Computed values

intermetallic Sc₃Al (P6₃/mmc, No. 194) was studied in r2SCAN, where its density of states within about 0.2 eV of the Fermi level equals 1.450 states/eV per atom.